| formula | case | method | remark | result |
|---|---|---|---|---|
| uncoated θ-TaN(0001) whose outermost layer is Ta | ordered monolayer of the amine C10H6F17N (R-NH2 → RNH2*, R = 1H,1H,2H,2H-perfluorodecyl), 3.36 molecules per nm², 1 per cell | rev-vdW-DF2 | - | number of gauche dihedrals in the tail chains 0 per cell; avg. no. of bonds to substrate 1 per molecule; bond distance between the adsorbate N and the surface Ta 2.34 Å |
| bare tetragonal W2N(001), of the β-Mo2N type | ordered monolayer of the carboxylic acid C19H38O2 (R-COOH → RCOO* + ½ H2, R = octadecyl), 3.64 molecules per nm², 2 per cell | rev-vdW-DF2 | - | number of gauche dihedrals in the tail chains 0 per cell; avg. no. of bonds to substrate 2 per molecule; mean d(O_mol–W_surf) 2.11 Å |
| bare TiO2(110) in the rutile structure | ordered monolayer of the carboxylic acid C12H24O2 (R-COOH → RCOO* + H*, R = undecyl, H* on a surface anion), 5.23 molecules per nm², 2 per cell | rev-vdW-DF2 | sensitive to the slab's thickness; not every molecule is bonded to the surface; protons moved, so the layer isn't quite the equation's product | number of gauche dihedrals in the tail chains 0 per cell; avg. no. of bonds to substrate 1 per molecule; mean d(O_mol–Ti_surf) 2.06 Å |
| clean Cu(100) | ordered monolayer of the thiol C11H22S (R-SH → RS* + ½ H2, R = undec-10-enyl), 4.51 molecules per nm², 2 per cell | rev-vdW-DF2 | without the metal adatoms that real thiolates bind | number of gauche dihedrals in the tail chains 0 per cell; avg. no. of bonds to substrate 4 per molecule; mean d(S_mol–Cu_surf) 2.35 Å |
| clean Ir(111) | ordered monolayer of the alcohol C8H18O (R-OH → RO* + ½ H2, R = octyl), 5.24 molecules per nm², 1 per cell | rev-vdW-DF2 | - | number of gauche dihedrals in the tail chains 0 per cell; avg. no. of bonds to substrate 1 per molecule; bond distance between the adsorbate O and the surface Ir 2.01 Å |
| pristine (010) surface of β-Ga2O3 | ordered monolayer of the amine C4H11N (R-NH2 → RNH2*, R = butyl), 4.37 molecules per nm², 3 per cell | rev-vdW-DF2 | includes a rearrangement of the surface | number of gauche dihedrals in the tail chains 0 per cell; avg. no. of bonds to substrate 1 per molecule; mean d(N_mol–Ga_surf) 2.03 Å |
| bare Ni(111) | ordered monolayer of the phosphonic acid C11H26NO3P (R-PO(OH)2 → RPO3H* + ½ H2, R = 11-aminoundecyl), 4.81 molecules per nm², 1 per cell | rev-vdW-DF2 | - | number of gauche dihedrals in the tail chains 0 per cell; avg. no. of bonds to substrate 2 per molecule; mean d(O_mol–Ni_surf) 1.97 Å |
| clean Au(111) | ordered monolayer of the alcohol C10H5F17O (R-OH → RO* + ½ H2, R = 1H,1H,2H,2H-perfluorodecyl), 2.29 molecules per nm², 1 per cell | rev-vdW-DF2 | without the herringbone reconstruction | number of gauche dihedrals in the tail chains 0 per cell; avg. no. of bonds to substrate 2 per molecule; mean d(O_mol–Au_surf) 2.30 Å |
| fully OH-capped 4H-SiC(0001) surface, one OH per topmost Si | ordered monolayer of the silanetriol C11H24O3Si (O-H* + R-Si(OH)3 → O-Si(OH)2R* + H2O, R = undec-10-enyl), 3.49 molecules per nm², 2 per cell | rev-vdW-DF2 | on the hexagonally stacked one of this polytype's two terraces; the silanes aren't cross-linked | number of gauche dihedrals in the tail chains 0 per cell; avg. no. of bonds to substrate 1 per molecule; mean d(Si_mol–O_surf) 1.68 Å |
| clean Ti(0001) | ordered monolayer of the carboxylic acid C11H5F17O2 (R-COOH → RCOO* + ½ H2, R = 1H,1H,2H,2H-perfluorodecyl), 2.69 molecules per nm², 1 per cell | rev-vdW-DF2 | r2SCAN+rVV10's magnetism here may be an artefact; a carboxylate has bent over, and binds through its carbon too; without spin, though the layer may be magnetic | number of gauche dihedrals in the tail chains 1 per cell; avg. no. of bonds to substrate 9 per molecule; mean d(O_mol–Ti_surf) 2.10 Å; mean d(C_mol–Ti_surf) 2.41 Å |
| bare tetragonal SrTiO3(001), TiO2-ended | ordered monolayer of the phosphonic acid C4H11O3P (R-PO(OH)2 → RPO3H* + H*, R = butyl, H* on a surface anion), 4.95 molecules per nm², 3 per cell | rev-vdW-DF2 | a proton has passed between the heads, so the equation gives their average form | number of gauche dihedrals in the tail chains 0 per cell; avg. no. of bonds to substrate 1.33 per molecule; mean d(O_mol–Ti_surf) 1.98 Å |
| adsorbate-free RuAl(110) | ordered monolayer of the carboxylic acid C11H5F17O2 (R-COOH → RCOO* + ½ H2, R = 1H,1H,2H,2H-perfluorodecyl), 2.66 molecules per nm², 1 per cell | rev-vdW-DF2 | r2SCAN+rVV10's magnetism here may be an artefact | number of gauche dihedrals in the tail chains 1 per cell; avg. no. of bonds to substrate 2 per molecule; mean d(O_mol–Ru_surf) 2.11 Å |